Calculated properties

At the CAM-B3LYP level, HfZr2TiS4O4 (space group C2) (remark: doubtful: it includes the strain energy of another functional's geometry) shows an energy of mixing from HfZr2TiO8 and HfZr2TiS8 in the C222 structure of 208.8 meV/atom.